DFT results

RhO(EtCp) adsorbed on Rh(211) by rev-vdW-DF2 (remark: a bond is so stretched that an adsorbate may be little more than its pieces) => minimum Rh-Rh bond length between adsorbate and surface 2.59 angstrom, d(C_ads–Rh_surf), shortest 2.15 angstrom, d(O_ads–Rh_surf), shortest 2.00 angstrom, r_max(C–C), adsorbate-internal bonds 1.53 angstrom, r(Rh–O) within the adsorbate 1.99 angstrom